Computed values

Al₄IrPt₃Y₂ (space group P4̄m2)
functional: r2SCAN
reflectance (450 nm): 49 %
reflectance (550 nm): 54 %
reflectance (633 nm): 57 %
reflectance (650 nm): 57 %

Br₈In₂Np (space group C2/m)
functional: r2SCAN+rVV10
sizes of spin moments (with spin-orbit coupling, Np): 2.81 μB
net spin moment (with spin-orbit coupling): 2.88 μB per formula unit